Q: What does r2SCAN give for the Ge-Mg pair (Ge(Ga)–Mg(Ga)) in wurtzite GaN (charge 0, C1 symmetry, local vibrational mode: the 2nd highest of 4, in a phonon gap)?
A: The share of the mode's kinetic energy (on the defect's Mg) is 0.41, the share of the mode's kinetic energy (on a nearby Ga, the higher in share of 2 such) is 0.08, the share of the mode's kinetic energy (on a nearby Ga, the lower in share of 2 such) is 0.07, the share of the mode's kinetic energy (on a nearby Ge) is 0.06, the share of the mode's kinetic energy (on an N 2.02 Å from the defect's Mg) is 0.05 and the angle of the motion from the c axis (for the defect's Mg) is 85 degrees.

Q: What does r2SCAN give for the Ga-Mg pair (Ga(Si)–Mg(Si)) in 4H-SiC (4H polytype, charge -1, Cs symmetry, local vibrational mode: the highest of 3, mostly of atoms other than the defect's Mg, in a phonon gap) (remark: the ground state's spin is unsure)?
A: The share of the mode's kinetic energy (on a C 2.05 Å from the defect's Mg) is 0.41, the share of the mode's kinetic energy (on a nearby C) is 0.19 and the share of the mode's kinetic energy (on the defect's Mg) is 0.05.